DFT-r2SCAN gives the Sr3Au/a-HfO2 interface (remark: a learned potential made the glass) a work function of the parted electrode of 2.57 eV. DFT-r2SCAN gives MoRh on amorphous ZrO2 (remark: a learned potential made the glass) a work function of the parted electrode of 4.29 eV and a unrelaxed work of separation of 2.64 J/m². DFT-r2SCAN predicts that IrZr on amorphous HfO2 (remark: a learned potential made the glass) has a work function of the parted electrode of 3.44 eV and a unrelaxed work of separation of 3.43 J/m². DFT-r2SCAN predicts that the Sr3Pd/a-HfO2 interface (remark: a learned potential made the glass) has a work function of the parted electrode of 2.61 eV. DFT-r2SCAN predicts that the V3Bi/a-HfO2 interface (remark: a learned potential made the glass) has a work function of the parted electrode of 3.92 eV and a unrelaxed work of separation of 0.981 J/m². DFT-r2SCAN gives the GaZn/a-ZrO2 interface (remark: a learned potential made the glass) a work function of the parted electrode of 4.14 eV and a unrelaxed work of separation of 0.907 J/m². DFT-r2SCAN predicts that CrRh on amorphous Al2O3 (remark: a learned potential made the glass) has a work function of the parted electrode of 4.32 eV and a unrelaxed work of separation of 1.98 J/m². DFT-r2SCAN gives the CaGa/a-ZrO2 interface (remark: a learned potential made the glass) a work function of the parted electrode of 2.88 eV and a unrelaxed work of separation of 3.05 J/m². DFT-r2SCAN gives the IrMo/a-HfO2 interface (remark: a learned potential made the glass) a work function of the parted electrode of 4.25 eV and a unrelaxed work of separation of 2.70 J/m². DFT-r2SCAN gives the AgSi3/a-HfO2 interface (remark: a learned potential made the glass) a work function of the parted electrode of 4.68 eV and a unrelaxed work of separation of 1.97 J/m². DFT-r2SCAN gives the HfPd/a-Al2O3 interface (remark: a learned potential made the glass) a work function of the parted electrode of 3.70 eV and a unrelaxed work of separation of 2.50 J/m². DFT-r2SCAN predicts that the PtRu/a-HfO2 interface (remark: a learned potential made the glass) has a work function of the parted electrode of 4.99 eV and a unrelaxed work of separation of 1.78 J/m². DFT-r2SCAN predicts that the Al3W/a-Al2O3 interface (remark: a learned potential made the glass) has a work function of the parted electrode of 4.22 eV and a unrelaxed work of separation of 1.50 J/m². DFT-r2SCAN gives the Sc3Ca/a-HfO2 interface (remark: a learned potential made the glass) a work function of the parted electrode of 2.98 eV and a unrelaxed work of separation of 3.82 J/m². DFT-r2SCAN gives the Zn3Ta/a-ZrO2 interface (remark: a learned potential made the glass) a work function of the parted electrode of 4.08 eV and a unrelaxed work of separation of 1.20 J/m². DFT-r2SCAN predicts that CdY on amorphous HfO2 (remark: a learned potential made the glass) has a work function of the parted electrode of 2.97 eV and a unrelaxed work of separation of 3.27 J/m².